Simulation summary

formula	symmetry	theory	remark	result
Al2PbS4	I422	revTPSS	-	harmonic average of the effective mass of holes over crystal directions 1.053 m₀
GaO8P2Rb3	C2/m	LDA	doubtful	harmonic average of the effective mass of holes over crystal directions 2.165 m₀
Al2CO	P-4m2	r2SCAN	-	harmonic average of the effective mass of holes over crystal directions 0.698 m₀; GH 104.7 GPa; VRH Young's modulus 259.2 GPa; elastic modulus C11 353.6 GPa; elastic modulus C12 71.83 GPa
Br6InSeTl	I-4	TASK	doubtful	harmonic average of the effective mass of holes over crystal directions 1.474 m₀